Relaxed structures from a DFT study of Ti on Al's site at the threading mixed (a+c) dislocation in AlN (P63mc)

They can include metastable forms and reference structures, such as a clean host or a free molecule. Learned potentials proposed many of the starting structures, and made any amorphous part.

The defect in the dipole's cell (Al335N336Ti, charge -1, net moment 2 μB), relaxed in r2SCAN:
672
Lattice="18.421 -18.8895 1.8583 18.7425 18.8895 -2.6399 0 0 9.9566" pbc="T T T"
N 16.705 11.743 -1.473
N 22.89 11.658 -1.548
Al 27.504 7.224 -1.407
N 19.827 11.698 -1.429
N 15.295 14.506 -1.37
Al 25.942 9.852 -1.269
N 18.458 14.42 -1.253
N 21.548 14.377 -1.285
Al 24.445 7.207 -1.076
Al 13.499 9.945 -1.144
Al 26.09 4.577 -1.039
Al 15.114 7.205 -0.994
Al 22.877 9.872 -1
Al 24.458 12.521 -1.022
N 20.38 17.098 -0.981
N 17.298 17.156 -0.975
Al 18.264 7.215 -0.881
Al 21.374 7.202 -0.907
Al 16.655 9.922 -0.94
Al 19.787 9.896 -0.892
Al 15.135 12.659 -0.936
Al 27.904 2.014 -0.777
Al 16.84 4.517 -0.791
Al 19.966 4.519 -0.762
Al 23.049 4.519 -0.835
Al 18.295 12.602 -0.798
Al 21.401 12.57 -0.826
Al 31.424 1.19 -0.692
Al 24.859 1.846 -0.67
Al 34.489 0.981 -0.646
Al 18.688 1.821 -0.57
Al 21.778 1.819 -0.593
Al 16.944 15.338 -0.608
Al 20.057 15.285 -0.582
Al 29.577 -0.519 -0.545
N 31.879 4.708 -0.45
Al 23.596 -0.879 -0.369
Al 26.666 -0.804 -0.377
Al 18.892 18.011 -0.281
Al 33.384 3.729 -0.178
Al 25.462 -3.565 -0.094
Al 9.438 0.451 -0.067
N 30.374 -4.294 -0.019
N 7.094 4.413 -0.012
Al 28.646 -3.459 0.122
Al 6.545 0.777 0.055
Al 3.487 0.867 0.059
Al 27.192 -6.246 0.199
Al 13.181 -3.679 0.236
N 8.836 7.098 0.31
Al 5.425 3.537 0.388
N 29.028 4.602 0.37
N 10.375 4.268 0.487
N 27.45 7.242 0.469
N 10.408 9.913 0.468
Al 30.355 -6.124 0.554
N 8.712 -4.666 0.63
Al 8.617 3.432 0.606
N 25.901 9.88 0.614
Al 11.767 -6.37 0.706
Al 7.194 6.206 0.705
N 11.967 7.114 0.661
N 7.169 -7.276 0.79
Ti 30.624 3.588 0.82
N 26.062 4.553 0.842
N 24.423 7.208 0.812
N 13.522 9.942 0.773
N 32.646 -1.584 0.917
Al 29.038 6.374 0.876
N 15.129 7.191 0.919
N 22.853 9.887 0.892
N 24.41 12.56 0.865
Al 10.259 -9.02 0.975
Al 10.268 -3.88 0.996
N 13.681 4.411 0.971
Al 10.363 6.123 1.05
N 18.272 7.208 1.023
N 21.37 7.2 0.989
Al 27.478 8.998 1.037
N 16.665 9.923 0.967
N 19.78 9.904 1.008
N 15.155 12.669 0.973
Al 32.234 -3.4 1.112
N 27.886 1.915 1.104
N 16.858 4.495 1.116
N 19.979 4.506 1.138
N 23.05 4.506 1.057
N 18.284 12.619 1.104
N 21.371 12.595 1.071
Al 8.741 -6.416 1.2
N 5.813 -4.575 1.164
N 31.4 1.392 1.224
N 24.86 1.818 1.232
Al 11.939 8.973 1.204
N 29.569 -0.601 1.324
N 34.493 1.036 1.261
N 12.502 1.612 1.336
N 15.61 1.764 1.321
N 18.706 1.802 1.332
N 21.791 1.802 1.308
Al 25.998 6.338 1.314
N 20.011 15.318 1.319
N 16.905 15.358 1.296
Al 27.631 3.713 1.391
Al 13.558 6.258 1.425
Al 24.414 8.982 1.373
Al 13.517 11.784 1.366
N 7.79 -1.969 1.499
N 20.531 -0.907 1.543
N 23.612 -0.904 1.532
N 26.673 -0.851 1.522
Al 12.163 3.44 1.548
Al 22.937 6.304 1.549
Al 15.077 9.023 1.465
Al 22.908 11.651 1.54
N 4.718 -1.837 1.602
N 11.324 -1.327 1.638
N 14.358 -0.992 1.64
N 17.446 -0.916 1.577
Al 34.259 -0.796 1.611
Al 24.625 3.628 1.649
Al 16.718 6.315 1.603
Al 19.845 6.312 1.64
Al 18.223 9.013 1.585
Al 21.335 8.989 1.556
Al 16.69 11.727 1.595
Al 19.825 11.687 1.65
N 18.851 18.05 1.617
N 22.32 -14.389 1.709
N 19.205 -14.339 1.717
Al 7.375 -3.75 1.726
N 22.351 -3.621 1.746
Al 15.326 3.584 1.724
N 33.317 3.802 1.716
Al 15.255 14.46 1.692
N 19.251 -3.612 1.762
N 25.483 -3.602 1.814
Al 31.323 -0.505 1.775
N 9.412 0.483 1.796
Al 18.457 3.615 1.783
Al 21.557 3.611 1.761
Al 18.432 14.394 1.82
Al 21.533 14.355 1.798
Al 18.831 -17.98 1.937
N 16.163 -14.265 1.858
N 20.93 -11.686 1.869
N 24.079 -11.738 1.934
N 22.55 -9.021 1.939
N 20.943 -6.317 1.883
N 24.069 -6.325 1.927
N 16.18 -3.63 1.869
N 6.555 0.816 1.945
Al 26.45 0.98 1.9
Al 29.487 1.248 1.87
N 17.833 -11.64 1.957
N 19.431 -8.989 1.957
N 17.848 -6.303 1.963
Al 4.382 -3.646 1.977
N 28.668 -3.495 2.022
Al 14.13 0.836 2.016
N 3.506 0.895 1.957
Al 17.203 0.9 1.999
Al 20.288 0.907 1.985
Al 23.374 0.916 1.95
Al 33.025 2.005 2.033
N 16.345 -8.971 2.122
N 25.696 -9.031 2.066
N 27.219 -6.269 2.109
N 13.155 -3.753 2.103
Al 17.275 17.123 2.106
Al 20.353 17.072 2.096
Al 20.724 -15.297 2.207
N 14.764 -11.595 2.222
N 14.781 -6.334 2.183
Al 19.027 -1.801 2.218
Al 22.112 -1.802 2.196
Al 25.204 -1.771 2.212
Al 28.3 -1.651 2.218
Al 11.171 0.523 2.183
Al 17.654 -15.259 2.28
Al 15.954 -1.821 2.289
Al 9.488 -1.495 2.338
Al 6.336 -1.02 2.279
Al 3.231 -0.926 2.331
N 5.447 3.572 2.295
Al 19.365 -12.581 2.44
Al 22.469 -12.618 2.423
N 13.265 -8.961 2.437
Al 20.822 -4.507 2.386
Al 23.943 -4.5 2.414
Al 12.904 -1.964 2.399
Al 20.982 -9.903 2.511
Al 19.408 -7.198 2.526
Al 22.51 -7.212 2.502
N 30.406 -6.142 2.477
Al 17.747 -4.503 2.458
N 8.63 3.434 2.495
Al 16.306 -12.532 2.614
Al 17.897 -9.878 2.609
Al 24.105 -9.931 2.561
Al 25.651 -7.198 2.612
N 11.714 -6.334 2.584
Al 27.121 -4.419 2.566
N 30.377 3.776 2.623
N 7.222 6.224 2.615
N 11.722 -11.587 2.651
Al 16.347 -7.198 2.689
Al 14.722 -4.547 2.655
Al 8.187 1.591 2.652
Al 5.103 1.741 2.655
Al 2.018 1.801 2.653
Al 27.247 -9.947 2.759
N 10.142 -3.654 2.766
Al 31.949 4.696 2.797
N 28.946 6.391 2.753
Al 14.836 -9.851 2.862
N 10.205 -8.989 2.853
Al 28.801 -7.121 2.873
N 27.421 8.992 2.922
Al 13.28 -12.517 2.986
Al 13.296 -7.203 3.005
N 32.161 -3.439 2.98
N 10.418 6.123 2.973
N 8.686 -6.358 3.078
Al 11.703 -4.548 3.101
Al 30.424 -4.301 3.076
Al 7.094 4.374 3.05
N 11.974 8.957 3.121
N 25.933 6.314 3.204
Al 11.79 -9.855 3.256
N 27.501 3.657 3.253
N 13.586 6.242 3.336
N 24.371 8.97 3.262
N 13.545 11.784 3.283
Al 10.262 -7.246 3.447
N 12.144 3.45 3.44
N 22.891 6.282 3.444
Al 8.806 7.087 3.371
N 15.095 9.017 3.376
N 22.89 11.658 3.43
N 34.228 -0.757 3.499
N 24.546 3.589 3.542
Al 29.009 4.673 3.471
N 16.713 6.301 3.509
N 19.818 6.295 3.54
N 18.222 9.01 3.488
N 21.314 8.983 3.452
Al 10.38 9.911 3.531
N 16.708 11.736 3.504
N 19.828 11.697 3.549
N 7.277 -3.664 3.592
N 31.305 -0.486 3.635
N 15.303 3.563 3.631
Al 10.421 4.297 3.573
Al 27.486 7.25 3.579
N 15.302 14.486 3.605
Al 8.831 -4.624 3.747
N 29.44 1.219 3.728
N 18.421 3.59 3.687
N 21.503 3.58 3.66
Al 11.949 7.126 3.722
Al 25.937 9.86 3.709
N 18.459 14.416 3.725
N 21.548 14.377 3.693
N 18.848 -17.947 3.839
N 26.404 0.941 3.799
Al 13.499 9.942 3.834
Al 7.219 -7.261 3.886
N 4.318 -3.602 3.869
N 14.104 0.802 3.912
N 17.166 0.867 3.898
N 20.242 0.873 3.886
N 23.321 0.876 3.852
N 33.015 2.072 3.907
Al 26.063 4.575 3.947
Al 24.439 7.209 3.902
Al 32.625 -1.616 3.996
Al 13.658 4.454 4.032
Al 15.113 7.204 3.984
Al 16.656 9.919 4.038
Al 22.875 9.873 3.978
Al 24.456 12.523 3.956
Al 15.138 12.65 4.041
N 17.3 17.146 4.007
N 20.381 17.096 3.998
N 20.737 -15.269 4.11
N 18.984 -1.833 4.116
N 22.071 -1.836 4.097
N 25.165 -1.811 4.111
N 28.254 -1.721 4.107
N 11.153 0.555 4.058
Al 23.039 4.52 4.145
Al 18.263 7.214 4.097
Al 21.372 7.202 4.071
Al 19.787 9.895 4.086
N 17.646 -15.224 4.176
N 15.912 -1.858 4.185
N 9.429 -1.384 4.241
N 6.28 -0.966 4.181
N 3.18 -0.881 4.231
Al 27.887 2.015 4.218
Al 16.839 4.516 4.187
Al 19.963 4.519 4.216
Al 18.295 12.6 4.179
Al 21.401 12.57 4.153
N 19.367 -12.559 4.337
N 22.482 -12.595 4.326
Al 5.827 -4.599 4.26
N 20.792 -4.528 4.286
N 23.925 -4.524 4.321
N 12.884 -2.017 4.278
Al 34.468 0.997 4.33
Al 24.843 1.848 4.321
N 20.978 -9.894 4.411
N 19.385 -7.205 4.423
N 22.502 -7.22 4.406
N 17.706 -4.527 4.351
Al 31.31 1.379 4.375
Al 12.503 1.677 4.406
Al 15.594 1.795 4.396
Al 18.686 1.821 4.409
Al 21.772 1.819 4.387
Al 16.942 15.331 4.369
Al 20.056 15.284 4.396
N 16.292 -12.505 4.502
N 17.88 -9.867 4.502
N 24.116 -9.927 4.469
N 25.659 -7.213 4.525
N 14.662 -4.577 4.539
N 27.115 -4.457 4.482
Al 29.583 -0.512 4.472
N 8.138 1.654 4.543
Al 17.359 -17.037 4.566
N 16.308 -7.202 4.578
Al 7.737 -2.044 4.598
Al 20.514 -0.889 4.62
Al 23.597 -0.881 4.609
Al 26.67 -0.812 4.601
N 1.98 1.843 4.552
N 5.065 1.788 4.554
N 31.927 4.785 4.645
N 27.274 -9.959 4.676
N 14.805 -9.833 4.746
Al 4.687 -1.869 4.68
Al 11.293 -1.209 4.734
Al 14.345 -0.95 4.716
Al 17.431 -0.892 4.654
Al 18.89 18.01 4.695
Al 19.226 -14.371 4.799
Al 22.335 -14.418 4.782
N 28.831 -7.145 4.791
Al 19.24 -3.594 4.841
Al 22.334 -3.601 4.82
Al 16.171 -14.308 4.941
N 13.247 -12.444 4.871
Al 20.94 -11.7 4.947
N 13.241 -7.219 4.889
Al 25.463 -3.568 4.886
Al 9.438 0.451 4.912
Al 33.391 3.724 4.858
Al 17.861 -11.659 5.044
Al 24.071 -11.749 5.003
Al 19.441 -8.989 5.038
Al 22.544 -9.018 5.014
Al 17.855 -6.289 5.046
Al 20.937 -6.304 4.96
Al 24.053 -6.307 5
N 11.62 -4.623 4.969
N 30.381 -4.302 4.966
Al 16.18 -3.603 4.953
Al 6.545 0.776 5.033
Al 3.486 0.867 5.037
N 7.093 4.413 4.966
N 11.738 -9.852 5.136
Al 25.676 -9.028 5.133
Al 28.651 -3.46 5.109
Al 16.373 -8.966 5.21
Al 27.193 -6.248 5.179
Al 13.181 -3.677 5.214
Al 14.82 -11.603 5.309
N 10.202 -7.266 5.326
Al 14.804 -6.313 5.276
N 28.941 4.721 5.301
N 8.836 7.098 5.289
Al 5.424 3.536 5.366
N 10.408 9.913 5.447
Al 13.312 -8.973 5.532
Al 30.356 -6.132 5.535
Al 30.527 3.835 5.494
N 10.375 4.268 5.465
N 27.435 7.277 5.46
N 8.712 -4.663 5.608
Al 8.617 3.432 5.584
N 11.967 7.114 5.64
N 25.893 9.893 5.594
Al 11.778 -11.603 5.747
Al 11.767 -6.366 5.683
Al 7.194 6.206 5.684
N 7.168 -7.271 5.767
N 26.055 4.563 5.826
N 24.415 7.214 5.789
N 13.522 9.941 5.751
N 24.407 12.565 5.844
Al 10.253 -9.01 5.95
N 32.646 -1.624 5.886
N 13.681 4.411 5.949
Al 29.024 6.432 5.878
N 15.128 7.191 5.897
N 16.666 9.92 5.945
N 22.85 9.89 5.87
Al 10.267 -3.876 5.973
N 23.049 4.508 6.038
Al 10.363 6.123 6.028
N 18.272 7.207 6.001
N 21.369 7.201 5.967
Al 27.47 9.023 6.023
N 19.78 9.904 5.986
N 21.369 12.596 6.049
N 15.157 12.661 5.951
N 5.813 -4.574 6.142
Al 32.234 -3.426 6.071
N 27.964 1.975 6.1
N 16.859 4.495 6.095
N 19.979 4.506 6.117
N 18.284 12.617 6.082
Al 8.74 -6.412 6.178
N 34.534 1.019 6.228
N 24.879 1.823 6.216
Al 11.939 8.972 6.183
N 29.554 -0.563 6.328
N 31.528 1.228 6.288
N 12.503 1.612 6.314
N 15.61 1.764 6.3
N 18.707 1.802 6.311
N 21.797 1.802 6.288
Al 25.99 6.35 6.291
Al 13.516 11.783 6.345
N 20.01 15.317 6.297
N 16.905 15.351 6.275
Al 27.653 3.769 6.375
Al 13.558 6.258 6.403
Al 15.077 9.022 6.443
Al 24.41 8.986 6.352
N 17.323 -16.993 6.459
N 7.79 -1.968 6.478
N 20.532 -0.907 6.521
N 23.612 -0.902 6.508
N 26.669 -0.841 6.49
Al 12.163 3.44 6.526
Al 22.935 6.305 6.529
Al 21.334 8.989 6.535
Al 22.907 11.653 6.518
N 4.718 -1.837 6.581
N 11.324 -1.326 6.616
N 14.358 -0.992 6.619
N 17.446 -0.916 6.555
Al 34.249 -0.803 6.572
Al 24.629 3.632 6.629
Al 16.718 6.315 6.582
Al 19.844 6.311 6.619
Al 18.223 9.012 6.564
Al 16.691 11.723 6.574
Al 19.825 11.687 6.628
N 18.85 18.049 6.594
N 22.319 -14.389 6.687
N 19.203 -14.337 6.694
Al 7.374 -3.748 6.705
N 19.252 -3.611 6.741
N 22.352 -3.619 6.724
Al 31.3 -0.558 6.747
Al 15.326 3.584 6.703
Al 21.558 3.611 6.74
N 33.396 3.756 6.724
Al 15.257 14.448 6.668
N 16.147 -14.264 6.828
N 20.93 -11.686 6.847
N 16.181 -3.628 6.847
N 25.484 -3.595 6.794
N 9.412 0.483 6.774
Al 18.458 3.615 6.762
Al 18.433 14.391 6.798
Al 21.533 14.356 6.776
Al 18.827 -17.977 6.917
N 24.079 -11.738 6.912
N 17.834 -11.64 6.936
N 19.433 -8.988 6.935
N 22.551 -9.02 6.918
N 17.85 -6.3 6.941
N 20.944 -6.316 6.861
N 24.07 -6.323 6.905
N 6.556 0.817 6.923
N 3.51 0.895 6.935
Al 23.389 0.917 6.927
Al 26.513 1.001 6.85
Al 29.712 1.587 6.912
N 25.696 -9.03 7.044
Al 4.382 -3.645 6.956
N 28.671 -3.488 7.008
Al 14.131 0.837 6.995
Al 17.204 0.9 6.977
Al 20.292 0.907 6.963
Al 33.065 1.968 6.997
N 16.351 -8.961 7.099
N 27.219 -6.267 7.088
N 13.156 -3.751 7.081
Al 17.275 17.119 7.076
Al 20.352 17.071 7.072
Al 20.722 -15.297 7.185
N 14.78 -11.565 7.193
N 14.783 -6.33 7.161
Al 19.027 -1.8 7.196
Al 22.113 -1.799 7.174
Al 25.207 -1.759 7.187
Al 28.301 -1.625 7.174
Al 11.172 0.523 7.161
Al 17.648 -15.254 7.251
Al 15.954 -1.82 7.267
Al 9.488 -1.495 7.316
Al 6.336 -1.019 7.257
Al 3.231 -0.925 7.309
N 5.45 3.572 7.273
N 30.385 3.63 7.337
Al 19.366 -12.581 7.419
Al 22.469 -12.618 7.402
N 13.269 -8.952 7.417
Al 17.748 -4.501 7.436
Al 20.823 -4.506 7.364
Al 23.944 -4.496 7.391
Al 12.904 -1.963 7.377
Al 20.982 -9.903 7.489
Al 24.105 -9.931 7.54
Al 19.409 -7.198 7.505
Al 22.511 -7.211 7.48
N 30.406 -6.144 7.456
Al 27.122 -4.413 7.543
N 8.632 3.435 7.474
Al 16.304 -12.531 7.59
N 11.714 -11.557 7.623
Al 17.899 -9.876 7.587
Al 25.651 -7.196 7.59
N 11.714 -6.329 7.562
Al 14.723 -4.544 7.633
Al 8.188 1.591 7.631
Al 5.105 1.742 7.633
Al 2.023 1.801 7.63
N 7.223 6.224 7.593
Al 27.247 -9.947 7.738
Al 16.35 -7.192 7.668
N 10.142 -3.65 7.743
Al 31.924 4.582 7.666
Al 14.845 -9.833 7.844
N 10.199 -8.975 7.831
N 28.977 6.341 7.762
Al 28.801 -7.121 7.851
N 27.428 8.98 7.906
Al 13.297 -12.425 7.985
Al 13.298 -7.195 7.984
Al 30.421 -4.299 8.047
N 32.17 -3.46 7.95
Al 7.095 4.374 8.029
N 10.419 6.124 7.951
N 8.684 -6.352 8.057
Al 11.703 -4.544 8.079
N 11.974 8.959 8.1
Al 11.786 -9.832 8.234
N 25.937 6.313 8.177
N 24.373 8.968 8.241
N 27.553 3.677 8.253
N 13.586 6.243 8.314
Al 8.806 7.088 8.349
N 13.544 11.79 8.262
Al 10.261 -7.236 8.426
N 12.144 3.45 8.419
Al 29.16 4.576 8.437
N 22.895 6.282 8.424
N 15.095 9.019 8.354
N 21.314 8.983 8.431
N 34.221 -0.77 8.469
N 24.564 3.592 8.521
N 16.714 6.301 8.487
N 19.82 6.295 8.519
N 18.221 9.012 8.467
Al 10.381 9.912 8.509
N 7.276 -3.661 8.571
N 31.283 -0.589 8.627
N 15.304 3.563 8.61
N 21.51 3.581 8.639
Al 10.421 4.297 8.551
Al 8.83 -4.619 8.725
N 18.423 3.59 8.666
Al 11.949 7.127 8.7
N 18.861 -17.95 8.817
N 4.317 -3.599 8.848
N 23.331 0.878 8.828
N 26.432 0.943 8.753
N 29.559 1.319 8.793
Al 7.215 -7.252 8.866
N 14.104 0.802 8.89
N 17.167 0.867 8.876
N 20.245 0.874 8.864
N 33.032 2.033 8.885
Al 32.642 -1.672 8.962
N 11.153 0.555 9.037
Al 13.659 4.454 9.01
N 20.745 -15.269 9.088
N 17.668 -15.225 9.149
N 18.984 -1.833 9.095
N 22.071 -1.834 9.075
N 25.165 -1.804 9.091
N 28.24 -1.702 9.072
Al 5.826 -4.596 9.24
N 15.912 -1.859 9.163
N 9.428 -1.383 9.219
N 6.279 -0.965 9.16
N 3.179 -0.88 9.209
N 19.369 -12.559 9.316
N 22.484 -12.594 9.305
N 17.704 -4.529 9.33
N 20.792 -4.528 9.265
N 23.924 -4.522 9.299
N 12.883 -2.018 9.256
N 20.978 -9.894 9.39
N 24.116 -9.926 9.448
N 19.384 -7.205 9.401
N 22.502 -7.219 9.384
Al 12.504 1.677 9.384
Al 15.595 1.794 9.374
Al 17.372 -17.039 9.536
N 16.294 -12.51 9.479
N 17.879 -9.868 9.48
N 25.659 -7.211 9.503
N 14.661 -4.58 9.518
N 27.113 -4.453 9.458
N 8.138 1.654 9.522
N 1.981 1.843 9.53
N 5.065 1.788 9.532
N 16.305 -7.208 9.557
Al 7.736 -2.042 9.577
Al 17.431 -0.892 9.632
Al 20.514 -0.889 9.598
N 27.275 -9.959 9.654
N 14.801 -9.852 9.731
Al 4.686 -1.868 9.658
Al 11.292 -1.21 9.712
Al 14.344 -0.951 9.695
Al 19.236 -14.372 9.776
Al 22.338 -14.417 9.761
N 13.24 -12.487 9.846
N 28.831 -7.143 9.77
Al 19.239 -3.595 9.819
Al 22.334 -3.6 9.798
Al 16.201 -14.312 9.929
Al 20.941 -11.699 9.925
N 13.24 -7.226 9.868
Al 20.937 -6.304 9.938
N 11.62 -4.627 9.947
Al 16.179 -3.605 9.932
Al 17.86 -11.66 10.021
Al 24.072 -11.749 9.981
Al 19.44 -8.989 10.016
Al 22.544 -9.017 9.992
Al 17.853 -6.293 10.025
Al 24.052 -6.306 9.978
N 11.739 -9.869 10.116
Al 25.676 -9.027 10.112
Al 16.369 -8.975 10.191
Al 14.811 -11.634 10.297
N 10.204 -7.273 10.306
Al 14.802 -6.317 10.256
Al 13.311 -8.981 10.511
Al 11.797 -11.626 10.735
N 17.328 -16.997 11.437
